Simulation summary

## Ti3Co2Pd2As4 (Pm), Pt substituting for Pd (10-fold site), 1 in 6
LDA results
remark: doubtful: it includes the strain energy of another functional's geometry
substitution energy: 0.1 eV

## Pb4S3Te (Amm2, no. 38)
HSE06 results
theoretical widest gap near the Fermi level: 0.517 eV
theoretical gap between filled and empty levels: 0.517 eV

## PuNTe (P4/nmm)
r2SCAN+D3(BJ) results
density of states within about 0.4 eV of the Fermi level: 0.738 states/eV per atom
spin polarisation near the Fermi level: 46.95 %
largest spin moment on one atom: 3.542 μB

## fluorite-type PtIn2, Al_{Pt} center, 1 out of 8
optB88-vdW results
density of states within about 0.4 eV of the Fermi level: 0.389 states/eV per atom

## AlB2-type scandium diboride (P6/mmm, no. 191), Sr_{Sc} center, doped with 25% strontium
r2SCAN results
density of states within about 0.4 eV of the Fermi level: 0.305 states/eV per atom

## MoCoNi2 intermetallic (Cmcm, no. 63), (001) slab, 8.3 Å slab
r2SCAN results
mean distance to the nearest neighbour: 2.429 Å
distance between the film's outermost nuclei: 6.160 Å
shortest distance between two atoms: 2.369 Å

## mullite-type Bi2Al4O9, Co_{Al} center (6-fold site), 1 out of 8
PBEsol results
substitution energy: 5.4 eV

## ZrTi3Nb3 intermetallic, slab model of the (001) surface, ~15 Å thick, indexed on the ordered crystal's axes, outermost Zr replaced by Hf
OFR2 results
work function: 3.4 eV

## KRuTeO6 (P312, no. 149), neutral K_{i} center, cell size N_atoms = 27
r2SCAN results
remark: not the ground state
largest shift of a host atom: 0.303 Å

## B2S2O9 (C2, no. 5), two-dimensional (2D) nanosheet, 2-layer slab
SOGGA results
electron affinity: 2.1 eV

## WMo2ReS8 (Cm), sheet, 2 layers
r2SCAN+D3(BJ) results
cleavage energy: 0.5 J/m2

## Cs2ReFBr5 (I4mm, no. 107), (100) slab, 14.9 Å slab
PBEsol results
remark: not the ground state
surface energy: 0.1 J/m2